Within SOGGA11, a fluorine-for-oxygen substitution (next to 1 Mo and 2 Ni) in wolframite-type NiMoO$_4$ (P2/c, monoclinic) (1 in 16) (remark: not the ground state) is found to have a total spin magnetic moment of the cell of 7 Bohr magnetons and a largest atomic spin magnetic moment of 1.444 Bohr magnetons.
Within r²SCAN, a neutral vacancy on the carbon sublattice (next to 1 Ge and 3 Si) in ordered Ge$_{2.5}$Si$_{2.5}$C (P1, triclinic) (24-atom cell, from the pure elements) (remark: doubtful: a label or description may not fit the structure that was computed) is found to have a formation enthalpy of -0.5 eV.
Within PET-OMat-S (machine-learned potential), Ba$_3$MoO$_6$ (C2/m, monoclinic) (remark: without LO-TO splitting) is found to have a highest-frequency Γ mode without LO–TO splitting of 710 cm^-1.
The (110) surface of BaCd (Pm-3m) (8.8 Å film) was studied in r²SCAN, where its WF equals 2.5 eV.